Li3Nd3Mo2O12 [Ia-3d] | r2SCAN meta-GGA (remark: 4f moments left out) | potential vs. Li metal for removing the least tightly bound Li atom 5.32 V | effective volume of the most weakly bound Li atom -3.4 Å³ | E_bind (least tightly bound Li atom) 5.32 eV | M_tot(cell with one Li atom removed) − M_tot(pristine cell) 1 μB